First-principles data

TiTaV2Ge2 (P4mm, tetragonal)
functional: r2SCAN+SOC
average DOS within approximately ±0.4 eV of the Fermi level: 0.469 states/eV per atom

Mg2Ga9Al (P4/mmm, tetragonal)
functional: SCAN+rVV10
average DOS within approximately ±0.4 eV of the Fermi level: 0.354 states/eV per atom

Hf2TlC MAX phase, Sn_Tl, 1/8 substitution
functional: rMS-RPBEl
average DOS within approximately ±0.4 eV of the Fermi level: 0.243 states/eV per atom

Rh6BSn4 (P63/mmc, hexagonal), neutral V_Rh, 44 atoms/cell
functional: DFT-r2SCAN
average DOS within approximately ±0.4 eV of the Fermi level: 0.283 states/eV per atom

Sc3Co2Pd (P4/mmm)
functional: TASK
average DOS within approximately ±0.4 eV of the Fermi level: 0.353 states/eV per atom
near-E_F spin polarization: 37.74 %
largest local magnetic moment (spin contribution): 1.360 μ_B

Ti3Sn (Pm-3m, cubic)
functional: rVV10
average DOS within approximately ±0.4 eV of the Fermi level: 1.528 states/eV per atom

IrGe4 (P3121, trigonal), Pt_Ir, 1/6 substitution
functional: DFT-HSE06
average DOS within approximately ±0.4 eV of the Fermi level: 0.161 states/eV per atom

CaCuAs (I41md, tetragonal), neutral Cu_As, 30 atoms/cell
functional: DFT-PBEsol
average DOS within approximately ±0.4 eV of the Fermi level: 0.320 states/eV per atom

LuY2Fe9 (R-3m, rhombohedral)
functional: DFT-r2SCAN
average DOS within approximately ±0.4 eV of the Fermi level: 0.841 states/eV per atom
near-E_F spin polarization: -64.37 %
largest local magnetic moment (spin contribution): 2.607 μ_B

Zr2AgIn (I4/mmm, tetragonal)
functional: r2SCAN+SOC
average DOS within approximately ±0.4 eV of the Fermi level: 0.908 states/eV per atom

hexagonal Pd2Ge (P-62m, hexagonal)
functional: TM
average DOS within approximately ±0.4 eV of the Fermi level: 0.243 states/eV per atom

Pt2CuAl (Pmmm, orthorhombic)
functional: optB88-vdW
average DOS within approximately ±0.4 eV of the Fermi level: 0.247 states/eV per atom

Zr10FeSb5 (C2, monoclinic), neutral V_Zr (15-fold site), 32 atoms/cell
functional: DFT-r2SCAN
average DOS within approximately ±0.4 eV of the Fermi level: 0.777 states/eV per atom
near-E_F spin polarization: -0.75 %
net μ_spin per cell: 4.691 μ_B
largest local magnetic moment (spin contribution): 2.804 μ_B

mu-Ta6Ni7
functional: DFT-HSE06
average DOS within approximately ±0.4 eV of the Fermi level: 0.746 states/eV per atom

Sc6NiZn5 (Cmmm)
functional: HISS
average DOS within approximately ±0.4 eV of the Fermi level: 0.456 states/eV per atom

Ta2Ru3Pd3 (Pmmm, orthorhombic), Pt_Pd (next to 2 Pd, 6 Ru and 4 Ta), 1/12 substitution
functional: DFT-HSE06
average DOS within approximately ±0.4 eV of the Fermi level: 0.440 states/eV per atom

Ag5Cu3 (P-4m2, tetragonal), neutral V_Ag (site 3 of 4), 32 atoms/cell
functional: EV93
average DOS within approximately ±0.4 eV of the Fermi level: 0.290 states/eV per atom

SrPdAs (P63/mmc, hexagonal), Cd_Pd, 1/8 substitution
functional: WC
average DOS within approximately ±0.4 eV of the Fermi level: 0.510 states/eV per atom

Zr3NiCu2Al3 (P31m, trigonal)
functional: HISS
average DOS within approximately ±0.4 eV of the Fermi level: 0.372 states/eV per atom

L10 AuCu
functional: BEEF-vdW
average DOS within approximately ±0.4 eV of the Fermi level: 0.297 states/eV per atom

In3Te4 (R-3m, rhombohedral), W_In (site 1 of 2), 1/12 substitution
functional: r2SCAN+rVV10
average DOS within approximately ±0.4 eV of the Fermi level: 0.393 states/eV per atom

Cu4Ni2InSn (Imma, orthorhombic)
functional: DFT-HSE06
average DOS within approximately ±0.4 eV of the Fermi level: 0.315 states/eV per atom

ZrPd6In (P4/mmm, tetragonal), Hf_Zr, 1/4 substitution
functional: DFT-r2SCAN
remark: doubtful: the average over energy may be far from the value at the Fermi level itself, and can even change the other way
average DOS within approximately ±0.4 eV of the Fermi level: 0.395 states/eV per atom

Ag3Au5Al6 (Amm2, orthorhombic)
functional: DFT-r2SCAN
average DOS within approximately ±0.4 eV of the Fermi level: 0.199 states/eV per atom
energy of mixing ΔE_mix (reference states: Au4Al3 and Ag4Al3, both in space group I4/mmm): -19.35 meV per atom

Hf3C2Sb (P63/mmc, hexagonal), neutral V_Hf (3-fold site), 48 atoms/cell
functional: DFT-PBEsol
average DOS within approximately ±0.4 eV of the Fermi level: 0.324 states/eV per atom

HfTa2Cr8Al (P3m1, trigonal), neutral V_Cr (site 1 of 4), 36 atoms/cell
functional: DFT-r2SCAN
average DOS within approximately ±0.4 eV of the Fermi level: 0.784 states/eV per atom

1T-TaS2 (P-3m1, trigonal)
functional: rVV10
average DOS within approximately ±0.4 eV of the Fermi level: 0.492 states/eV per atom

Ni3In2 (P63/mmc, hexagonal)
functional: DFT-HSE06
average DOS within approximately ±0.4 eV of the Fermi level: 0.293 states/eV per atom

PtNi5GeSi5 (Pm, monoclinic), neutral V_Ni (site 3 of 5), 24 atoms/cell
functional: DFT-r2SCAN
average DOS within approximately ±0.4 eV of the Fermi level: 0.288 states/eV per atom

LaRhAl11 (P-1, triclinic), neutral V_Al (next to 10 Al), 26 atoms/cell
functional: vdW-DF-cx
average DOS within approximately ±0.4 eV of the Fermi level: 0.400 states/eV per atom

C54 TiSi2 (Fddd), Ir substituting for Si, 1 in 24
functional: DFT-PBEsol
average DOS within approximately ±0.4 eV of the Fermi level: 0.434 states/eV per atom

Zr5Ga2Sb (Fmmm, orthorhombic), neutral Zr_Ga, 32 atoms/cell
functional: r2SCAN+SOC
average DOS within approximately ±0.4 eV of the Fermi level: 0.894 states/eV per atom